First-principles data

With RPBE, we obtain for Al-doped Σ19 (116)[1-10] symmetric tilt grain boundary in bcc Mo (one impurity atom per 0.61 nm²) (remark: the same calculation in r2SCAN missed its lab check) an E<sub>seg</sub> at the most favorable segregation site, relative to a substitutional site in bulk Mo (negative if bound) of -0.58 eV.